PBE+D3 gives a (110)-oriented film of boron monophosphide (about 8 Å thick, with As for the outermost P) an E_vac − E_VBM of 5.18 eV. PBEsol predicts that a neutral vanadium-on-titanium antisite defect in TiVO4 (space group P-421m) (24-atom cell, from the pure elements) has an E_form of 1.94 eV. HSE03 predicts that Si substituting for As (site 3 of 3) in a sheet of Ge2AsP (11.1% Si) (remark: doubtful) has an E_vac − E_VBM of 5.68 eV. PBE+D4 predicts that a freestanding sheet of Bi2TeSe2 (space group C2/m) (2 layers) has an energy of cleavage of 0.42 J/m^2. PBE gives HYO2 (space group Pmn21) an E_form of -2.65 eV atom⁻¹. Experiment gives ZnTe (F-43m) an ionisation energy of 5.79 eV. PBE+D3(BJ) gives the (10-10) surface of wurtzite ZnTe (space group P63mc) (11.1 Å film) an E_vac − E_VBM of 5.11 eV. PBEsol predicts that the (001) surface of WMo2 (space group I4/mmm) (14.1 Å film) has a mean nearest-neighbour (NN) spacing of 2.671 Å, a film thickness (nucleus to nucleus) of 12.28 Å and a minimum atomic pair distance r_min of 2.623 Å. SevenNet-l3i5+D3(BJ) (machine-learned potential) gives a freestanding sheet of ordered Hf0.5Zr0.5S2 (space group C2/m) (2 layers) an energy of cleavage of 0.40 J/m^2. WC predicts that a neutral cobalt-on-vanadium antisite defect in VMoCo2Si2 (space group P-4m2) (24-atom cell, from the pure elements) (remark: doubtful: it includes the strain energy of another functional's geometry) has an E_form of 0.90 eV. PBE0@PBE gives a (010)-oriented surface of calcium dicarbide-II (4.1 Å film) a calculated minimum direct band gap of 5.778 eV. PBE gives a (110)-oriented film of Zr2PdZn (about 10 Å thick, with Au for the outermost Pd) a calculated band gap of 0.00 eV. rev-vdW-DF2 predicts that CuPbO2 (space group P4mm) (remark: doubtful) has an electronic DOS in a window of about ±0.2 eV centered on the Fermi energy of 0.274 states/eV per atom. r2SCAN gives neutral interstitial fluorine in Rb2IrF6 (space group P-3m1) (27-atom cell) a total magnetization of the cell of 2 μ_B and a highest spin moment of any atom of 0.528 μ_B. PET-OMat-S (machine-learned potential) gives a (10-10)-oriented surface of HfZr2N3 (space group P-3m1) (11.1 Å film) a surface energy per unit area of 2.27 J/m^2. In experiments on Li2H2SO5 (P21), the formation enthalpy is -414.2 kcal/mol (298 K). PBEsol gives Li2H2SO5 (space group P21) an E_form of -1.73 eV atom⁻¹. PBE+D3(BJ) gives neutral interstitial selenium in ordered AlSe0.25S0.75 (space group P3m1) (32-atom cell) a displacement d_max of the most displaced host atom of 0.889 Å. PET-MAD-S 1.6 (machine-learned potential) predicts that ordered SnSe0.5S1.5 (space group R-3m) has an E_form of -0.49 eV atom⁻¹. PBE gives a (100)-oriented surface of TiMo (space group Cmmm) (10.9 Å film) an electron work function of 3.69 eV. SevenNet-l3i5 (machine-learned potential) gives BeNi (space group Pm-3m) an average volume per atom of 8.8 Å3/atom. r2SCAN predicts that the (100) surface of AlSc4N5 (space group I4/m) (10.4 Å film) has an E_vac − E_VBM of 3.82 eV. r2SCAN predicts that a (11-20)-oriented surface of ordered Ge0.75Si0.25 (space group R3m) (4.0 Å film, hydrogen-capped) has a z_max − z_min of the non-H nuclei in the slab of 1.964 Å and a closest contact distance among atoms other than hydrogen of 2.378 Å. PBE+D3(BJ) gives a (110)-oriented surface of BaSrBiCl (space group P4/mmm) (9.9 Å film) (remark: doubtful: it includes the strain energy of another functional's geometry) a surface energy per unit area of 0.36 J/m^2. revPBE+D3(BJ) predicts that a neutral silicon-on-carbon antisite defect in Si2CGe (space group P-4m2) (32-atom cell, from the pure elements) (remark: doubtful: it includes the strain energy of another functional's geometry) has an E_form of -0.74 eV. PBEsol gives a neutral silicon-site vacancy in FeB-type hafnium monosilicide (space group Pnma) (32-atom cell) an electronic DOS in a window of about ±0.4 eV centered on the Fermi energy of 0.406 states/eV per atom. MACE-MPA-0+D3(BJ) (machine-learned potential) predicts that a neutral hafnium-on-zirconium antisite defect (site 2 of 2) in ordered Hf0.25Zr0.75O2 (space group P-42m) (24-atom cell, from the pure elements) has an E_form of -0.61 eV. PET-OMat-S (machine-learned potential) gives a (0001)-oriented surface of rhombohedral trinickel disulphide (7.0 Å film) a surface energy per unit area of 1.13 J/m^2. rSCAN gives Al2GaP2As (space group P3m1) a calculated largest eigenvalue gap in the neighborhood of the Fermi level of 1.550 eV and a calculated energy gap between occupied and unoccupied states of 1.550 eV. r2SCAN gives Sn substituting for In (next to 4 P) in In2Al3P4As (space group R3m) (1 in 8) a lattice constant a of 4.019 Å, a c-axis length of 49.19 Å, an average nearest-neighbor distance at the 4-coordinate dopant site of 2.535 Å and a change in average atomic volume of -0.054 %. Measurements on TiSi2 (Fddd) find a work function of 3.95 eV. PBE gives the (010) surface of C54 TiSi2 (space group Fddd) (10.3 Å film) an electron work function of 4.59 eV. EAM (force field) predicts that a (001)-oriented surface of PtCu2Al2 (space group C2/m) (13.4 Å film) has a surface energy per unit area of 1.70 J/m^2. PBE gives neutral interstitial aluminum in zinc blende aluminium arsenide (54-atom cell) (remark: doubtful) a total magnetization of the cell of 0.035 μ_B and a highest spin moment of any atom of 0.001 μ_B. PBE+D3(BJ) gives a sheet of α-V2O5 (space group Pmmn) (1 layer) an E_vac − E_VBM of 8.79 eV.